We ran HISS on a silicon vacancy (V_Si) in the vicinity of the Si(110)-SiO₂ interface (depth 6.7 Å in Si (interface 1), site coordinated by 4 Si) (remark: one site in one model; a nearby site is lower; a lower state of another sort isn't counted; the same calculation in HSE06 missed its lab check) and found that its defect level (-1/-2) above EV of silicon is 1.32 eV.